{"compound": "Na2TaBiO6", "space_group": "R3", "system": "+1.6% biaxial strain in (10-10), no Poisson relaxation", "method": "PBEsol", "remark": "without LO-TO splitting", "highest zone-center phonon frequency [cm⁻¹]": 772}
{"compound": "IrNi", "space_group": "Pmmn", "method": "BEEF-vdW", "volume [Å³ per atom]": 13.0}
{"compound": "Mg3PBr3", "space_group": "Pm-3m", "method": "SCAN+rVV10", "mean electron effective mass [electron masses]": 0.31}
{"compound": "Ti3NbC4", "space_group": "R-3m", "method": "SevenNet-0 (machine-learned potential)", "formation energy [eV per atom]": -0.84}
{"compound": "CrB-type YCo", "method": "MACE-MPA-0 (machine-learned potential)", "volume [Å³ per atom]": 20.3}
{"compound": "La3Au3SbAs2H3", "space_group": "R3", "method": "PET-MAD-S 1.6 (machine-learned potential)", "bulk modulus [GPa]": 75}
{"compound": "IrPt3", "space_group": "I4/mmm", "method": "RPA@r2SCAN", "formation energy [eV per atom]": 0.05}
{"compound": "Sr2AgAuO4", "space_group": "C2/m", "system": "under biaxial strain of +0.5% in the (100) plane", "method": "PBEsol+D3(BJ)", "energy relative to the unstrained cell [meV/atom]": 0.204, "mean in-plane stress, positive in tension [GPa]": 0.676}
{"compound": "Sc2In2AlN5", "space_group": "R-3m", "system": "external pressure of 4.5 GPa", "method": "PET-OMat-S+D3(BJ) (machine-learned potential)", "volume [Å³ per atom]": 11.0}
{"compound": "Mg5SSe4", "space_group": "I4/mmm", "system": "under biaxial strain of +1.5% in the (001) plane", "method": "BLYP", "theoretical smallest direct gap [eV]": 1.966}
{"compound": "CrCu3Te2Se2", "space_group": "Cmm2", "method": "PBEsol", "density of states within about 0.4 eV of the Fermi level [states/eV per atom]": 0.372, "spin polarisation near the Fermi level [%]": 84.66, "shear modulus (Hill average) [GPa]": 17.32, "Young's modulus (Hill average) [GPa]": 44.68, "highest zone-centre vibration of the computed cell [cm⁻¹]": 316.0, "largest spin moment on one atom [μB]": 1.353}
{"compound": "Y4InAl2N7", "space_group": "R3m", "system": "at the lattice parameters of Sc4InAl2N7", "method": "r2SCAN", "mean distance to the nearest neighbour [Å]": 2.172, "mean distance from the Y site to its 6 nearest neighbours [Å]": 2.268}
{"compound": "MgPdZn2", "space_group": "P4/mmm", "method": "SevenNet-0 (machine-learned potential)", "shear modulus (Hill average) [GPa]": 18.73, "Young's modulus (Hill average) [GPa]": 52.95, "elastic constant C11 [GPa]": 115.7, "elastic constant C12 [GPa]": 104.6, "elastic constant C13 [GPa]": 86.59, "elastic constant C33 [GPa]": 133.2}
{"compound": "GaAlAs2", "space_group": "Pmn21", "method": "r2SCAN", "formation energy [eV per atom]": -0.53}
{"compound": "Cs2K2BeAs2", "space_group": "R-3m", "method": "HISS", "bulk modulus [GPa]": 15}
{"compound": "Sc2HfInC", "space_group": "P4/mmm", "system": "uniaxially strained by +0.5% along [110]", "method": "HSE06", "remark": "without LO-TO splitting", "highest zone-center phonon frequency [cm⁻¹]": 551}